purple plague (AuAl2) (Fm-3m), +2% uniaxial strain along [110], other dimensions held
functional: r2SCAN meta-GGA
mean nearest-neighbour distance: 2.612 Å
shortest Al–neighbor distance in the first coordination shell: 2.612 Å
maximum distance from Al to its first-shell neighbors: 2.624 Å

CoFeCl3I (P1), on the lattice of CuCoCl3I
functional: DFT (PBEsol)
mean nearest-neighbour distance: 2.278 Å
avg. NN distance at the Fe site (4 neighbors): 2.320 Å

Bi2O2Se (I4/mmm), +1.5% uniaxial strain along [100], other dimensions held
functional: HSE06 hybrid DFT
mean nearest-neighbour distance: 2.507 Å
shortest Se–neighbor distance in the first coordination shell: 3.305 Å
maximum distance from Se to its first-shell neighbors: 3.933 Å

Sn2Rh3Ca (P6/mmm), on the lattice of CaRh3Ge2
functional: r2SCAN meta-GGA
mean nearest-neighbour distance: 2.600 Å
avg. NN distance at the Sn site (6 neighbors): 2.469 Å